formula & case & functional & remark & result \\
\hline
amorphous In-Ga-Zn oxide (In:Ga:Zn = 2:2:1) & O atom (bonded to 2 In and 2 Ga; to 1 In and 2 Ga without the defect; 3.95 Å from the defect) at interstitial H (charge +1; as a hydroxyl; nearest metals Ga at 2.3 Å, Zn at 2.5 Å, Zn at 2.9 Å, In at 3.0 Å and In at 3.1 Å) & r²SCAN & such values missed their lab check; a learned potential made the glass & ¹⁷O C_Q -2.29 MHz; electric-field-gradient (EFG) asymmetry η 0.40 \\
amorphous In2O3 (a-In2O3) & O atom (bonded to 4 In; 2.59 Å from the defect) at an O vacancy (charge +2; the missing O was bonded to 4 In; nearest metals In at 2.5 Å, In at 2.6 Å, In at 2.6 Å, In at 2.8 Å and In at 3.3 Å) & HSE06 on r2SCAN geometries & such values missed their lab check; a learned potential made the glass & ¹⁷O C_Q 2.70 MHz \\
amorphous InGaZnO4 (a-InGaZnO4) & O atom (bonded to 1 In, 1 Ga and 1 Zn; to 1 In, 2 Ga and 1 Zn without the defect; 2.34 Å from the defect) at an O vacancy (charge +2; the missing O was bonded to 1 In, 1 Ga and 1 Zn; nearest metals In at 2.2 Å, Ga at 2.4 Å, Zn at 2.7 Å, Zn at 2.8 Å and In at 3.2 Å) & HSE06 on r2SCAN geometries & such values missed their lab check; a learned potential made the glass & ¹⁷O C_Q 6.30 MHz \\
amorphous Ga-Zn-O with Ga:Zn = 1:5 & O atom (neighbours Zn at 1.90 Å (which has 4 O), Zn at 1.94 Å (3 O), Zn at 2.01 Å (4 O), Zn at 2.06 Å (3 O); 2.82 Å from the defect) at an O vacancy (charge 0; the missing O was bonded to 4 Zn; nearest metals Zn at 1.5 Å, Zn at 1.7 Å, Zn at 2.0 Å, Zn at 2.1 Å and Zn at 2.8 Å) & HSE06 on r2SCAN geometries & such values missed their lab check; a learned potential made the glass; the sign means little, as η is near 1 & ¹⁷O C_Q -2.93 MHz; electric-field-gradient (EFG) asymmetry η 0.93 \\
amorphous In-Ga-Zn oxide (In:Ga:Zn = 2:1:1) & O atom (bonded to 2 In, 1 Ga and 1 Zn; 3.78 Å from the defect) at interstitial H (charge +1; as a hydroxyl; nearest metals Ga at 2.3 Å, Zn at 2.5 Å, In at 2.7 Å, Ga at 2.7 Å and Zn at 2.8 Å) & LAK on r2SCAN geometries & such values missed their lab check; a learned potential made the glass & ¹⁷O C_Q -2.80 MHz \\
amorphous In-Ga-Zn oxide (In:Ga:Zn = 1:2:1) & O atom (bonded to 3 Ga and 1 Zn at 1.87 to 2.15 Å), defect-free, quenched sample 3 & r2SCAN with semicore states & such values missed their lab check; a learned potential made the glass & ¹⁷O C_Q 3.56 MHz \\
amorphous In-Ga oxide (In:Ga = 2:1) & O atom (bonded to 2 In and 1 Ga; 3.37 Å from the defect) at an O vacancy holding one H (charge -1; as H on metal; the missing O was bonded to 2 In and 1 Ga; nearest metals In at 1.4 Å, In at 1.9 Å, Ga at 2.2 Å, In at 3.4 Å and In at 3.4 Å) & HSE06 on r2SCAN geometries & such values missed their lab check; a learned potential made the glass; metals trap two of the electrons, and in HSE06 such forms are almost never as stable as charge +1 & ¹⁷O C_Q 5.90 MHz \\
amorphous indium gallium zinc oxide with an atomic ratio of In:Ga:Zn = 1:1:2 & O atom (bonded to 2 Ga and 1 Zn; 3.39 Å from the defect) at an O vacancy (charge +2; the missing O was bonded to 1 In, 1 Ga and 2 Zn; nearest metals Zn at 2.4 Å, In at 2.5 Å, Zn at 2.7 Å, Zn at 2.9 Å and Ga at 3.0 Å) & HSE06 on r2SCAN geometries & such values missed their lab check; a learned potential made the glass; includes a lasting rearrangement of the glass & ¹⁷O C_Q 5.37 MHz \\
amorphous Ga-Zn oxide (Ga:Zn = 2:1) & O atom (bonded to 2 Ga and 2 Zn; 3.80 Å from the defect) at an O vacancy (charge 0; the missing O was bonded to 2 Ga and 2 Zn; nearest metals Ga at 1.4 Å, Ga at 1.6 Å, Zn at 2.1 Å, Zn at 2.6 Å and Ga at 3.4 Å) & HSE06 on r2SCAN geometries & such values missed their lab check; a learned potential made the glass; the sign means little, as η is near 1 & ¹⁷O C_Q 2.38 MHz \\
amorphous indium gallium zinc oxide with an atomic ratio of In:Ga:Zn = 4:2:3 & O atom (bonded to 1 In and 3 Zn; 3.71 Å from the defect) at interstitial H (charge -1; as a hydroxyl; nearest metals Zn at 2.3 Å, Zn at 2.3 Å, Zn at 2.5 Å, In at 2.7 Å and In at 3.1 Å) & LAK on r2SCAN geometries & such values missed their lab check; a learned potential made the glass; it may ionize in a larger cell; metals trap two of the electrons, and in HSE06 such forms are almost never as stable as charge +1 & ¹⁷O C_Q -2.65 MHz \\
amorphous indium gallium zinc oxide with an atomic ratio of In:Ga:Zn = 4:1:1 & O atom (bonded to 2 In and 2 Zn; to 2 In and 1 Zn without the defect; 3.62 Å from the defect) at an O vacancy holding one H (charge -1; as H on metal; the missing O was bonded to 1 In and 2 Ga; nearest metals Zn at 1.7 Å, In at 1.8 Å, In at 2.3 Å, In at 2.4 Å and Ga at 3.5 Å) & LAK on r2SCAN geometries & such values missed their lab check; a learned potential made the glass; metals trap two of the electrons, and in HSE06 such forms are almost never as stable as charge +1 & ¹⁷O C_Q 3.68 MHz \\
amorphous indium gallium zinc oxide with an atomic ratio of In:Ga:Zn = 10:1:1 & O atom (bonded to 3 In and 1 Zn at 2.06 to 2.22 Å), defect-free, melt-quenched sample 4 & HSE06 on r2SCAN geometries & such values missed their lab check; a learned potential made the glass & ¹⁷O C_Q -2.34 MHz \\
amorphous indium gallium zinc oxide with an atomic ratio of In:Ga:Zn = 1:3:6 & O atom (bonded to 1 Ga and 2 Zn at 1.86 to 1.99 Å), defect-free, melt-quenched sample 2 & LAK on r2SCAN geometries & such values missed their lab check; a learned potential made the glass & ¹⁷O C_Q 4.06 MHz \\
amorphous In-Ga-O with In:Ga = 1:1 & O atom (bonded to 2 In and 1 Ga; 2.84 Å from the defect) at an O vacancy holding two H (charge +2; as one H on metal and a hydroxyl; the missing O was bonded to 1 In and 2 Ga; nearest metals Ga at 1.8 Å, Ga at 1.9 Å, In at 2.4 Å, Ga at 3.4 Å and In at 3.8 Å) & r²SCAN & such values missed their lab check; a learned potential made the glass; the sign means little, as η is near 1 & ¹⁷O C_Q 4.53 MHz; electric-field-gradient (EFG) asymmetry η 0.97 \\
amorphous In-Zn oxide (In:Zn = 1:1) & O atom (bonded to 2 In and 3 Zn; 3.37 Å from the defect) at an O vacancy holding two H (charge +2; as one H on metal and a hydroxyl; the missing O was bonded to 2 In and 1 Zn; nearest metals Zn at 1.9 Å, In at 2.0 Å, In at 2.3 Å, In at 3.2 Å and In at 3.4 Å) & LAK on r2SCAN geometries & such values missed their lab check; a learned potential made the glass & ¹⁷O C_Q 1.16 MHz \\
amorphous indium gallium zinc oxide with an atomic ratio of In:Ga:Zn = 1:3:2 & O atom (bonded to 2 Ga and 1 Zn; 3.62 Å from the defect) (the lower in coupling of 2 such) at interstitial H (charge -1; as a hydroxyl; nearest metals Ga at 2.4 Å, Zn at 2.6 Å, In at 2.9 Å, Zn at 3.0 Å and Zn at 3.0 Å) & r²SCAN & such values missed their lab check; a learned potential made the glass; metals trap two of the electrons, and in HSE06 such forms are almost never as stable as charge +1; includes a lasting rearrangement of the glass & ¹⁷O C_Q 4.45 MHz; electric-field-gradient (EFG) asymmetry η 0.74 \\